Computed values

According to r²SCAN+rVV10, a (001)-oriented BaCrAs surface (P4/nmm) has a work function of 2.1 eV.
At the r2SCAN meta-GGA level, a (102)-oriented Pt₂MnGa surface (I4/mmm) shows a work function of 4.5 eV.